Simulation summary

Compound, Symmetry, Theory, Remark, Result, measured
EuPt, P6_3/mmc, PBEsol, -, C12 59.38 GPa; C13 61.43 GPa; C33 166.9 GPa; C44 32.12 GPa; maximum local spin moment 6.695 μB; Voigt-Reuss-Hill Poisson ratio ν_VRH 0.337, -
iron(II) chloride (FeCl2), R-3m, rev-vdW-DF2, -, C12 21.76 GPa; C13 11.17 GPa; C33 34.15 GPa; C44 6.52 GPa; maximum local spin moment 3.498 μB; Voigt-Reuss-Hill Poisson ratio ν_VRH 0.281, "ordered moment = 4.4 μB (hexagonal, for Fe, neutron diffraction)"
Heusler TiCo2Ga, -, PBEsol, -, C12 168.4 GPa; C44 126.7 GPa; maximum local spin moment 0.582 μB; Voigt-Reuss-Hill Poisson ratio ν_VRH 0.307; longitudinal sound speed in the polycrystalline material 6.294 km/s; transverse wave speed cT in a polycrystalline solid 3.320 km/s, -
TiOsFeAl, F-43m, PBEsol, -, C12 163.1 GPa; C44 122.8 GPa; maximum local spin moment 0.855 μB; Voigt-Reuss-Hill Poisson ratio ν_VRH 0.291; longitudinal sound speed in the polycrystalline material 5.996 km/s; transverse wave speed cT in a polycrystalline solid 3.254 km/s, -
NbMn2Fe, P4/mmm, r2SCAN, doubtful: it relaxed to a cell whose proportions differ from the given one's by over 8%, C12 109.6 GPa; C13 72.96 GPa; C33 253.4 GPa; C44 44.19 GPa; maximum local spin moment 3.089 μB; orbital magnetic moment of the most magnetic element 0.045 μB, -
MgSc2Co, P4/mmm, r2SCAN, -, C12 26.66 GPa; C13 40.86 GPa; C33 89.93 GPa; C44 57.87 GPa; maximum local spin moment 1.440 μB; Voigt-Reuss-Hill Poisson ratio ν_VRH 0.221, -
MnHfSb2, P-3m1, r2SCAN, -, C12 43.46 GPa; C13 49.02 GPa; C33 111.7 GPa; C44 67.60 GPa; maximum local spin moment 4.151 μB; Voigt-Reuss-Hill Poisson ratio ν_VRH 0.242, -
VPt3, Pm-3m, r2SCAN, -, C12 192.8 GPa; C44 142.3 GPa; maximum local spin moment 1.736 μB; Voigt-Reuss-Hill Poisson ratio ν_VRH 0.298; longitudinal sound speed in the polycrystalline material 4.777 km/s; transverse wave speed cT in a polycrystalline solid 2.561 km/s, "VPt3 (phase not stated): ordered moment = 1 μB (for V, 1.7 K, atomically ordered)"
CoPd2, I4/mmm, PBEsol, -, C12 96.08 GPa; C13 171.8 GPa; C33 280.4 GPa; C44 118.1 GPa; maximum local spin moment 1.999 μB; Voigt-Reuss-Hill Poisson ratio ν_VRH 0.310, -
WMnFeZn, F-43m, PBEsol, -, C12 211.2 GPa; C44 155.4 GPa; maximum local spin moment 0.634 μB; Voigt-Reuss-Hill Poisson ratio ν_VRH 0.309; longitudinal sound speed in the polycrystalline material 5.780 km/s; transverse wave speed cT in a polycrystalline solid 3.042 km/s, -
MoRhNi2, P4/mmm, PBEsol, -, C12 211.7 GPa; C13 220.6 GPa; C33 331.8 GPa; C44 150.2 GPa; maximum local spin moment 0.215 μB; Voigt-Reuss-Hill Poisson ratio ν_VRH 0.339, -
UIn, P4/mmm, PBEsol, -, C12 33.62 GPa; C13 59.37 GPa; C33 190.7 GPa; C44 85.37 GPa; Voigt-Reuss-Hill Poisson ratio ν_VRH 0.226; longitudinal sound speed in the polycrystalline material 3.493 km/s, -